Computed values

Hf2TiN3 in I4/mmm, no. 139 | PBEsol | net magnetic moment 0.00 μB per atom